Computed values

## ordered Mg0.5Cd0.5Se2 [R-3]
HSE06 hybrid DFT results
calculated least direct gap: 2.27 eV

## ZrMoGe [Cmce]
phonons alone in r2SCAN, at 300 K results
mean free path of electrons at 300 K in r2SCAN: 3.7 nm

## CrTi3P6O24 [R3]
HSE06 hybrid DFT results
volume: 13.1 Å³ per atom

## Pd3SrO4 [Pm-3n]
Meep, on r2SCAN results
wire-grid extinction ratio at 365 nm: 14.5 dB
wire-grid transmittance at 365 nm: 63 %